rhombohedral TlPF₆ (No. 166), under biaxial strain of +0.8% in the (0001) plane by DFT-PBEsol (remark: without LO-TO splitting) => top zone-centre optical mode 781 1/cm